Relaxed structures from a DFT study of Ta(NMe2)5 adsorbed on bare GaAs(110)

They can include metastable forms and reference structures, such as a clean host or a free molecule. Learned potentials proposed many of the starting structures, and made any amorphous part.

A slab (As30C10Ga30H30N5Ta), relaxed in r2SCAN+rVV10 with the first 24 atoms held:
106
Lattice="11.9803 0 0 0 11.2952 0 0 0 32" pbc="T T F"
As 1.997 1.584 5
As 5.99 1.583 5.001
As 9.984 1.584 5
As 1.997 7.231 5
As 5.99 7.231 5
As 9.984 7.231 5
Ga 0 0.397 5.671
Ga 3.993 0.396 5.671
Ga 7.987 0.396 5.671
Ga 0 6.044 5.671
Ga 3.993 6.044 5.671
Ga 7.987 6.044 5.671
Ga 1.996 2.787 7.159
Ga 5.99 2.787 7.159
Ga 9.984 2.787 7.159
As 0 4.211 7.239
As 3.993 4.21 7.239
As 7.987 4.21 7.239
Ga 1.997 8.434 7.158
Ga 5.99 8.434 7.159
Ga 9.984 8.434 7.158
As 0 9.858 7.238
As 3.994 9.858 7.238
As 7.987 9.858 7.238
As 2.006 1.417 9.245
As 5.98 1.397 9.2
As 9.98 1.403 9.211
Ga 0.009 5.665 9.218
Ga 3.991 5.663 9.213
Ga 7.989 5.675 9.21
As 2.005 7.105 9.248
As 5.983 7.096 9.236
As 9.991 7.089 9.224
Ga 0.009 11.279 9.24
Ga 7.981 11.273 9.232
Ga 3.986 11.243 9.306
Ga 6.01 2.778 11.216
Ga 9.961 2.784 11.243
As 4.018 4.203 11.174
As 7.986 4.22 11.167
As 11.96 4.184 11.171
As 0.013 9.836 11.237
As 7.978 9.825 11.225
Ga 2.011 2.829 11.278
Ga 5.946 8.443 11.322
Ga 9.988 8.426 11.303
Ga 2.043 8.438 11.352
As 4.003 9.928 11.397
Ga 7.989 0.396 12.734
Ga 11.936 0.395 12.771
Ga 4.002 5.995 12.766
Ga 7.987 6.011 12.767
Ga 11.932 5.973 12.753
Ga 4.069 0.326 13.263
As 1.967 1.576 13.374
As 9.955 1.599 13.404
As 6.087 1.682 13.363
As 1.957 7.09 13.445
As 5.994 7.178 13.459
As 9.977 7.199 13.46
H 2.473 9.633 14.412
H 4.711 3.88 14.46
H 0.754 10.339 14.539
H 4.054 8.929 14.707
H 2.96 3.965 14.782
C 3.316 9.641 15.095
C 3.943 3.91 15.249
N 3.901 10.986 15.183
H 11.807 3.604 15.293
H 5.832 10.106 15.276
H 11.217 10.663 15.416
C 0.296 10.386 15.531
H 5.753 0.484 15.85
H 11.595 1.923 15.768
H 4.114 4.827 15.831
C 5.221 10.833 15.827
H 0.312 9.354 15.915
H 6.168 2.778 16.044
N 4.053 2.728 16.093
C 11.913 2.895 16.13
H 2.966 9.266 16.062
Ta 2.579 1.333 16.287
N 0.99 0.014 16.399
H 1.452 4.971 16.419
N 1.306 2.864 16.601
C 5.343 2.773 16.767
H 11.229 3.227 16.923
H 5.112 10.464 16.852
C 1.616 4.171 17.156
H 11.166 0.398 17.447
H 5.466 1.925 17.436
H 5.424 3.7 17.354
H 2.645 4.228 17.499
C 0.22 0.08 17.642
H 2.912 10.089 17.903
H 0.954 4.379 18.007
N 3.213 0.865 18.112
H 0.169 10.386 18.118
H 0.658 0.784 18.348
C 3.216 10.814 18.654
H 3.526 2.838 18.771
H 4.215 10.541 19.02
C 3.462 1.828 19.167
H 2.524 10.736 19.504
H 4.4 1.604 19.693
H 2.654 1.802 19.913

A slab (As30C10Ga30H30N5Ta), relaxed in r2SCAN+rVV10 with the first 24 atoms held:
106
Lattice="11.9803 0 0 0 11.2952 0 0 0 32" pbc="T T F"
As 1.997 1.584 5
As 5.99 1.583 5.001
As 9.984 1.584 5
As 1.997 7.231 5
As 5.99 7.231 5
As 9.984 7.231 5
Ga 0 0.397 5.671
Ga 3.993 0.396 5.671
Ga 7.987 0.396 5.671
Ga 0 6.044 5.671
Ga 3.993 6.044 5.671
Ga 7.987 6.044 5.671
Ga 1.996 2.787 7.159
Ga 5.99 2.787 7.159
Ga 9.984 2.787 7.159
As 0 4.211 7.239
As 3.993 4.21 7.239
As 7.987 4.21 7.239
Ga 1.997 8.434 7.158
Ga 5.99 8.434 7.159
Ga 9.984 8.434 7.158
As 0 9.858 7.238
As 3.994 9.858 7.238
As 7.987 9.858 7.238
As 2.003 1.397 9.211
As 5.979 1.395 9.201
As 9.978 1.394 9.214
Ga 0.007 5.674 9.215
Ga 3.99 5.667 9.214
Ga 7.99 5.683 9.209
As 5.981 7.107 9.249
As 9.99 7.102 9.23
Ga 0.006 11.269 9.243
Ga 7.976 11.267 9.24
As 2.007 7.113 9.252
Ga 3.99 11.239 9.306
As 7.993 4.206 11.15
As 11.97 4.17 11.145
Ga 1.995 2.761 11.248
Ga 6 2.792 11.207
Ga 9.974 2.776 11.244
As 3.988 4.176 11.158
Ga 9.982 8.44 11.315
Ga 5.928 8.46 11.342
As 0.018 9.842 11.259
As 7.97 9.845 11.258
Ga 2.055 8.455 11.355
As 3.998 9.976 11.43
Ga 3.972 5.961 12.75
Ga 7.981 5.989 12.747
Ga 11.919 5.953 12.727
Ga 0.015 0.418 12.779
Ga 8.002 0.435 12.761
Ga 4.043 0.409 13.335
As 9.996 1.608 13.427
As 1.952 1.675 13.421
As 6.091 1.737 13.373
As 1.939 7.069 13.432
As 5.976 7.121 13.45
As 9.967 7.176 13.45
H 3.897 8.968 14.145
H 2.377 9.772 14.537
H 5.966 9.921 14.608
H 4.548 3.708 14.814
C 3.377 9.551 14.91
N 4.107 10.797 15.191
H 2.911 3.478 15.445
H 0.219 10.577 15.413
C 5.511 10.43 15.467
H 6.104 0.024 15.684
H 11.895 1.717 15.722
C 3.961 3.551 15.73
H 3.293 8.895 15.78
H 6.454 2.66 16.055
H 5.574 9.745 16.318
N 4.408 2.338 16.391
H 4.104 4.43 16.373
C 0.695 10.617 16.406
H 1.319 9.731 16.5
N 1.445 0.548 16.579
C 0.547 1.695 16.615
H 1.101 2.633 16.651
C 5.77 2.464 16.888
Ta 3.349 0.803 17
H 11.871 10.554 17.151
H 6.102 1.542 17.373
H 11.882 1.639 17.502
H 5.854 3.283 17.615
H 2.876 9.109 17.691
H 4.557 8.653 17.989
N 4.126 10.727 18.211
H 3.829 3.732 18.334
C 3.75 9.331 18.302
N 2.853 1.9 18.642
H 6.103 10.656 18.97
C 3.212 3.23 19.073
H 2.317 3.849 19.244
C 5.115 11.071 19.215
H 1.653 0.304 19.321
H 5.209 0.858 19.311
H 3.493 9.083 19.34
C 2.038 1.266 19.663
H 1.18 1.897 19.935
H 3.766 3.212 20.026
H 4.823 10.671 20.195
H 2.614 1.091 20.585

A slab (As30C10Ga30H30N5Ta), relaxed in r2SCAN+rVV10 with the first 24 atoms held:
106
Lattice="11.9803 0 0 0 11.2952 0 0 0 32" pbc="T T F"
As 1.997 1.584 5
As 5.99 1.583 5.001
As 9.984 1.584 5
As 1.997 7.231 5
As 5.99 7.231 5
As 9.984 7.231 5
Ga 0 0.397 5.671
Ga 3.993 0.396 5.671
Ga 7.987 0.396 5.671
Ga 0 6.044 5.671
Ga 3.993 6.044 5.671
Ga 7.987 6.044 5.671
Ga 1.996 2.787 7.159
Ga 5.99 2.787 7.159
Ga 9.984 2.787 7.159
As 0 4.211 7.239
As 3.993 4.21 7.239
As 7.987 4.21 7.239
Ga 1.997 8.434 7.158
Ga 5.99 8.434 7.159
Ga 9.984 8.434 7.158
As 0 9.858 7.238
As 3.994 9.858 7.238
As 7.987 9.858 7.238
Ga 3.995 0.007 9.227
As 1.993 1.432 9.234
As 5.998 1.429 9.229
As 9.986 1.433 9.232
Ga 3.99 5.641 9.231
Ga 7.987 5.646 9.235
Ga 11.978 5.641 9.24
As 1.995 7.077 9.223
As 5.988 7.077 9.226
As 9.983 7.08 9.237
Ga -0.001 11.292 9.235
Ga 7.994 11.291 9.232
As 3.991 4.177 11.208
As 7.99 4.211 11.23
As 11.978 4.204 11.238
As 0.003 9.87 11.227
As 3.995 9.874 11.221
As 7.992 9.862 11.228
Ga 1.984 2.764 11.322
Ga 5.998 2.778 11.303
Ga 9.981 2.78 11.308
Ga 5.989 8.449 11.28
Ga 9.995 8.443 11.307
Ga 2.002 8.451 11.275
Ga 4.017 6.019 12.741
Ga 3.982 0.398 12.808
Ga 7.977 0.392 12.809
Ga 0.011 6.039 12.805
Ga 7.999 6.04 12.803
Ga 11.96 0.331 12.895
As 2.041 7.217 13.403
As 5.982 7.232 13.422
As 1.983 1.573 13.49
As 5.982 1.587 13.47
As 9.966 1.596 13.465
As 9.996 7.239 13.465
H 11.692 10.221 14.591
H 7.651 9.65 14.835
H 0.339 8.625 15.036
H 9.33 10.155 15.138
H 0.491 5.522 15.408
C 0.137 9.612 15.448
H 8.3 5.12 15.537
H 7.697 6.792 15.608
C 8.361 9.996 15.609
H 1.09 10.103 15.699
H 10.808 5.18 15.936
H 7.986 10.963 15.98
C 7.963 5.931 16.216
C 11.791 5.497 16.279
H 10.71 0.317 16.374
H 1.744 7.293 16.401
H 6.426 8.468 16.479
N 11.217 9.559 16.542
H 7.05 5.559 16.706
N 8.468 9.027 16.678
N 11.727 6.786 16.931
H 0.217 4.726 16.951
C 11.046 10.88 17.124
N 8.973 6.29 17.173
C 7.149 8.783 17.245
C 1.092 7.219 17.283
Ta 10.11 7.979 17.282
H 0.017 11.251 17.533
H 9.473 4.264 17.569
H 6.755 9.704 17.699
H 1.072 8.192 17.776
H 10.31 10.866 17.927
H 1.557 6.495 17.968
H 7.194 8.012 18.015
C 9.212 5.194 18.095
H 8.311 4.988 18.69
H 10.027 5.426 18.781
N 10.206 8.299 19.23
H 8.648 9.713 19.273
H 11.774 6.947 19.6
C 9.332 9.207 19.952
C 11.13 7.641 20.136
H 9.918 9.972 20.481
H 11.765 8.375 20.65
H 8.739 8.668 20.703
H 10.585 7.079 20.908

A slab (As30C10Ga30H30N5Ta), relaxed in r2SCAN+rVV10 with the first 24 atoms held:
106
Lattice="11.9803 0 0 0 11.2952 0 0 0 32" pbc="T T F"
As 1.997 1.584 5
As 5.99 1.583 5.001
As 9.984 1.584 5
As 1.997 7.231 5
As 5.99 7.231 5
As 9.984 7.231 5
Ga 0 0.397 5.671
Ga 3.993 0.396 5.671
Ga 7.987 0.396 5.671
Ga 0 6.044 5.671
Ga 3.993 6.044 5.671
Ga 7.987 6.044 5.671
Ga 1.996 2.787 7.159
Ga 5.99 2.787 7.159
Ga 9.984 2.787 7.159
As 0 4.211 7.239
As 3.993 4.21 7.239
As 7.987 4.21 7.239
Ga 1.997 8.434 7.158
Ga 5.99 8.434 7.159
Ga 9.984 8.434 7.158
As 0 9.858 7.238
As 3.994 9.858 7.238
As 7.987 9.858 7.238
As 2.002 1.383 9.201
As 5.997 1.386 9.213
As 9.984 1.373 9.197
Ga 3.992 5.689 9.2
Ga 7.992 5.692 9.192
Ga 11.97 5.684 9.201
As 1.99 7.102 9.229
As 9.98 7.123 9.244
Ga 0.004 11.255 9.246
As 5.993 7.12 9.253
Ga 3.998 11.244 9.284
Ga 7.989 11.23 9.322
Ga 5.997 2.878 11.15
As 0.001 4.196 11.125
As 3.96 4.193 11.131
As 8.043 4.176 11.106
Ga 10.013 2.74 11.215
Ga 1.975 2.769 11.21
Ga 2.02 8.436 11.315
Ga 9.951 8.456 11.348
As 0.002 9.847 11.275
As 3.983 9.885 11.335
Ga 6.006 8.456 11.362
As 7.989 9.925 11.439
Ga 8.07 5.947 12.691
Ga 0.034 5.959 12.736
Ga 3.99 5.96 12.729
Ga 11.976 0.44 12.784
Ga 3.868 0.316 13.111
As 5.939 1.556 13.162
Ga 8.036 0.325 13.326
As 1.925 1.718 13.4
As 10.05 1.704 13.41
As 6.043 7.007 13.396
As 2.013 7.145 13.448
As 10.031 7.117 13.45
H 7.29 3.557 14.084
H 5.743 9.779 14.058
H 4.198 8.959 14.294
H 7.359 9.037 14.69
C 4.913 9.654 14.749
H 9.063 9.405 14.907
N 4.269 10.947 14.991
C 7.606 3.739 15.109
H 8.703 3.721 15.146
H 5.044 4.019 15.1
H 3.281 3.99 15.231
C 8.058 9.605 15.298
H 2.493 9.845 15.293
N 7.792 11.061 15.288
H 7.278 4.745 15.41
H 5.28 9.179 15.663
H 2.397 0.242 15.786
C 4.218 3.826 15.78
C 3.046 10.668 15.762
Ta 5.751 1.227 15.855
H 9.832 11.174 15.906
N 7.044 2.746 16.008
H 8.934 1.391 16.064
C 8.855 0.313 16.157
N 4.247 2.454 16.286
H 8.045 9.192 16.314
H 2.149 2.314 16.448
H 4.253 4.546 16.608
H 3.289 10.366 16.789
C 3.046 2.237 17.076
H 6.416 9.759 17.12
H 8.642 0.062 17.205
C 7.435 3.134 17.366
H 8.513 3.333 17.399
H 3.056 1.267 17.563
N 5.734 0.376 17.669
H 6.92 4.056 17.667
H 2.973 3.015 17.848
C 6.099 10.305 18
H 7.223 2.356 18.092
H 5.247 9.777 18.449
H 5.046 2.084 18.71
H 6.918 10.286 18.731
C 5.329 1.051 18.895
H 4.484 0.53 19.364
H 6.154 1.044 19.62
